First-principles data

Task: estimate the r2SCAN result for Ba3Al10GeO20 in C2/m.
Answer: highest polar longitudinal frequency 990 cm-1

Task: estimate the r²SCAN and HSE06 result for BaAg2RuF8 in P2/m.
Answer: highest polar longitudinal frequency 637 cm-1

Task: estimate the r2SCAN result for Y3MgAlS7 in P6_3.
Answer: highest polar longitudinal frequency 499 cm-1

Q: What does r2SCAN give for RuPS in P2_1/c?
A: The highest polar longitudinal frequency is 458 cm-1.

Q: What does r2SCAN give for cubic perovskite strontium germanate?
A: The highest polar longitudinal frequency is 745 cm-1.

Task: estimate the r²SCAN and HSE06 result for CuInF6 in R-3.
Answer: highest polar longitudinal frequency 621 cm-1

Task: estimate the r2SCAN result for sodium hydrogen cyanamide (NaCN2H) in Pbcm.
Answer: highest polar longitudinal frequency 3467 cm-1

Q: What does r2SCAN give for AgCrO3F in C2/m?
A: The highest polar longitudinal frequency is 1018 cm-1.

Q: What does r2SCAN give for potassium tetrafluoroaurate (KAuF4) in I4/mcm?
A: The highest polar longitudinal frequency is 631 cm-1.

Task: estimate the r2SCAN result for Cu3PSe4 in Pmn21.
Answer: highest polar longitudinal frequency 379 cm-1

Q: What does r2SCAN give for Pd(SeO3)2 in P2_1/c?
A: The highest polar longitudinal frequency is 794 cm-1.

Task: estimate the r²SCAN+U and HSE06 result for HfV2O6 in C2/m.
Answer: highest polar longitudinal frequency 1060 cm-1

Task: estimate the r2SCAN result for Na3B7O12 in P-1.
Answer: highest polar longitudinal frequency 1526 cm-1

Task: estimate the r2SCAN result for ZnBeSe2 in Pmc21.
Answer: highest polar longitudinal frequency 547 cm-1

Task: estimate the r2SCAN result for K2Al2O3F2 in C2/m.
Answer: highest polar longitudinal frequency 1022 cm-1

Task: estimate the r²SCAN and r²SCAN+rVV10 result for SnIr2S5 in P2/m.
Answer: highest polar longitudinal frequency 425 cm-1